Calculations on gaseous PdBr2 (name: palladium dibromide) with PBE0-D3(BJ)//ωB97X-D3(BJ) (remark: not checked against measurements) yield a vertical ionization energy of 9.56 eV, an IP_ad (cation rearranges during geometry optimization) of 9.24 eV, a vertical electron affinity (VEA) of 2.88 eV, an electron affinity (adiabatic) of 4.09 eV and an anion vertical electron detachment energy (VEDE) of 4.10 eV.
Calculations on interstitial H in amorphous InGaZnO4 of low density (5.24 g/cm³) (mean over sites) with DD-PBE0 (remark: a learned potential made the glass; not checked against measurements; in r2SCAN it would probably ionise first at some sites) yield a lowest single-jump barrier, M–H → M′–H, charge -1 of 0.74 eV.
Calculations on a Ga atom (bonded to 4 O and 1 H; to 4 O without the defect; 2.12 Å from the defect) at interstitial H (charge -1; as H on metal; nearest metals Ga at 1.6 Å, Ga at 2.1 Å, Ga at 3.1 Å, In at 3.2 Å and In at 3.2 Å) in a-In–Ga–Zn–O with cation ratio In:Ga:Zn = 3:1:1 with DFT-r2SCAN (remark: such values missed their lab check; a learned potential made the glass; usually not the lowest form at this charge) yield a ⁷¹Ga C_Q of -16.0 MHz and an electric-field-gradient (EFG) asymmetry η of 0.60.
Calculations on the reaction Hf(MeCp)2Me(OMe) → C14H19HfO* + H* (by C-H scission; Hf(MeCp)2Me(OMe) = methoxo(methyl)bis(methylcyclopentadienyl)hafnium) at a full inhibitor layer of aniline (bound by aniline → C6H6N* + ½ H2; 1.9 per nm²), less one molecule per cell, on Ru (0001), bare (1.57 nm² supercell) with r2SCAN+rVV10 (remark: not checked against measurements; other bonds change too) yield a ΔE_rxn (separated reactants → adsorbed products) of -2.42 eV.
With HSE06 on r2SCAN geometries, we obtain for an In atom (neighbours O at 2.09, 2.12, 2.19, 2.19 and 2.20 Å; nearest metal Zn at 3.04 Å; 2.13 Å from the defect) at an O vacancy (charge +1; the missing O was bonded to 2 In and 2 Zn; nearest metals Zn at 1.9 Å, In at 2.0 Å, In at 2.1 Å, Zn at 2.3 Å and Zn at 3.1 Å) in amorphous In-Zn oxide (In:Zn = 1:1) (remark: a learned potential made the glass; it may ionize in a larger cell; this form is never the stable one in HSE06) a s-orbital spin population in the atom's PAW sphere of 0.017 electrons, a spin-up minus spin-down p occupancy of the atom's PAW sphere of 0.018 electrons and a net spin of d character in the atom's projector augmented-wave sphere of 0.010 electrons.
With r2SCAN+rVV10, we obtain for the band of the umbrella of CH3 bonded to N (3 modes per cell) at the reacting site after the step Si-H* + Hf(NEtMe)4 → Si-Hf(NEtMe)3* + HNEtMe on hydrogen-terminated silicon (100)-(2×1) with one hydrogen atom at each end of every dimer (cell area 1.2 nm²) (remark: not checked against measurements; this method's intensities are noisy on Si and Ge, and weak ones by twofold or more; the product may have lower forms) a surface-normal component of the infrared intensity per cell of 2.3 km/mol.
Calculations on polar o-Hf0.5Zr0.5O2 with 6.25% of the cations replaced by Al and 1.56% of the O sites left vacant as compensation ((111) film, 0% biaxial strain, Hf15Zr15Al2O63 SQS cell, homogeneous polarization switching with polar and spacer layers interchanged) with DFT (LDA) (remark: not checked against measurements) yield an energy of the switched state relative to the initial state, with the dopant sites unchanged of 25.9 meV per formula unit and a half the switched polarization along c of 45.3 μC cm⁻².
Calculations on the gas-phase reaction SiMe3(NH2) → SiMe2(NH2) + Me with ωB97M(2)//PBE0-D3(BJ) yield a bond dissociation enthalpy, ΔH_298 of 388.5 kJ/mol.
Calculations on the aqueous cleavage of the Si-N bond of Si(OSi(OH)3)(OH)2-NHSiH3 (a cluster model of nitride with silica on it) by H3PO4 (with 3 extra explicit water molecules and 1 M etchant, via an associative route) with r2SCAN-D4/SMD//B3LYP-D4 (remark: this method missed its lab check) yield a complexation free energy at 25 °C (reactant complex minus separated reactants) of 6.1 kJ/mol, a ΔG_TS1 relative to the sum of the isolated reactants (Si–O bond making, T = 25 °C) of 19.8 kJ/mol, a Gibbs free energy change for forming the intermediate adduct from the separated reactants at 25 °C of -9.9 kJ/mol, a Gibbs free energy of TS2 (Si–N bond cleavage) relative to the separated reactants at 25 °C of 2.4 kJ/mol and a Gibbs free energy of the product complex relative to the separated reactants at 25 °C of -51.9 kJ/mol.
Calculations on the gas-phase dissociation Ta(vinyl)F4 → TaF4 + C2H3 with B2GP-PLYP-D3(BJ)//ωB97X-D3(BJ) (remark: not checked against measurements) yield a bond dissociation energy D_0 of 3.48 eV.
With transition-state theory on rev-vdW-DF2//r2SCAN+rVV10, we obtain for the etch step (*Ge)(*GeH)(*Si)Si(OH) + HF(g) + HF(g) → (*Ge)(*Si)SiF(OH) + *GeH2 + HF(g) (HF breaking the Si-Ge dimer bond, with a second HF as the proton's relay) on Si0.5Ge0.5(100), with OH on each dimer's Si and H on its Ge, on alternate sides of the row (at the Si that starts bonded to O at 1.66, Si at 2.36, Ge at 2.40 and Ge at 2.46 Å, whose 2.46 Å bond breaks, 1.22 nm² cell) (remark: r2SCAN+rVV10 missed its lab check on barriers; one random arrangement of the alloy) a base-10 logarithm of the first-order rate constant in s⁻¹ for reaction of the adsorbed reactant at 25 °C of -6.4, a base-10 logarithm of the first-order rate constant in s⁻¹ for reaction of the adsorbed reactant at 250 °C of 1.6 and a base-10 logarithm of the first-order rate constant in s⁻¹ for reaction of the adsorbed reactant at 600 °C of 6.0.
With DFT-PBEsol, we obtain for monoclinic (P21/c) HfO2 with Mg on 6.25% of the cation sites and Ta on 12.5% of the cation sites (stress-free, one quasi-random Hf26Ta4Mg2O64 cell) (remark: not checked against measurements) a smallest of the three pseudocubic lattice parameters of 5.073 angstrom, an intermediate edge length of the pseudocubic cell of 5.152 angstrom and a max(apc, bpc, cpc) of 5.253 angstrom.